When Cs2GeCl6 (Fm-3m) is measured, the refractive index is 1.68 (I1_1, at 589 nm). With evGW+BSE, we obtain for vacancy-ordered double perovskite Cs2GeCl6 a lowest direct exciton binding energy of 1.811 eV, an optical gap (lowest bright exciton) of 5.051 eV and a refractive index n at 589 nm with electron-hole interaction of 1.646.

With HSE06+BSE, we obtain for MgLa2ZrO6 (#12) (remark: doubtful) a lowest direct exciton binding energy of 0.625 eV, an optical gap (lowest bright exciton) of 5.284 eV and a refractive index n at 589 nm with electron-hole interaction of 2.187.